Within LDA, Pb substituting for Nb in 1T-NbTe2 [P-3m1] (25% Pb) is found to have a density of states within about 0.4 eV of the Fermi level of 0.542 states/eV per atom.

Within r²SCAN, MoNbO5 [P4/nmm, no. 129] is found to have a density of states within about 0.4 eV of the Fermi level of 0.325 states/eV per atom.

Within LDA, selenium substituting for chlorine in AgBr3ClRb2 [Amm2, no. 38] (12.5% Se) is found to have a density of states within about 0.4 eV of the Fermi level of 0.250 states/eV per atom.

Within BEEF-vdW, the neutral sulfur vacancy (3-fold site) in Rh3S8 [R-3, no. 148] (33-atom cell) is found to have a density of states within about 0.4 eV of the Fermi level of 0.313 states/eV per atom.

Within HISS, gallium substituting for indium in AuInSn [F-43m, no. 216] (1 in 8) (remark: doubtful) is found to have a density of states within about 0.4 eV of the Fermi level of 0.234 states/eV per atom.

Within PBEsol, Sn substituting for Bi in AgBiSTe [P4/nmm] (1 in 8) is found to have a density of states within about 0.4 eV of the Fermi level of 0.363 states/eV per atom.

cubic perovskite BaNbO3 [Pm-3m, no. 221] was studied in optB88-vdW, where its density of states within about 0.4 eV of the Fermi level equals 0.251 states/eV per atom.

Within r2SCAN+SOC, Mo5N8V3 [P2/m, no. 10] is found to have a density of states within about 0.4 eV of the Fermi level of 0.363 states/eV per atom.

Within HISS, gadolinium substituting for lanthanum in BaLaO [P4/nmm, no. 129] (1 in 8) (remark: doubtful: the cell isn't fully relaxed) is found to have a density of states within about 0.4 eV of the Fermi level of 0.645 states/eV per atom, a spin polarisation near the Fermi level of 7.72 %, a net spin moment of the cell of 7.386 μB and a largest spin moment on one atom of 6.970 μB.

A neutral Ge-on-Pd antisite in Ca3PdGa3Ge2 [P31m] (54-atom cell) was studied in HSE06, where its density of states within about 0.4 eV of the Fermi level equals 0.200 states/eV per atom.

Within PBEsol, manganese substituting for titanium (site 1 of 2) in N3Ti2Zr [P-3m1, no. 164] (25% Mn) is found to have a density of states within about 0.4 eV of the Fermi level of 0.495 states/eV per atom, a spin polarisation near the Fermi level of -22.78 %, a net spin moment of the cell of 1.345 μB and a largest spin moment on one atom of 1.347 μB.

A neutral S vacancy (next to 1 Mo and 2 V) in a sheet of MoVS4 (36-atom cell) was studied in HSE06, where its density of states within about 0.4 eV of the Fermi level equals 0.242 states/eV per atom.